According to MS1, BaSrLa2Ti4O12 (space group I4/mmm) (remark: doubtful: it includes the strain energy of another functional's geometry) has a mixing enthalpy with respect to P4/mmm BaLaTi₂O₆ and P4/mmm SrLaTi₂O₆ of 1.374 meV per atom.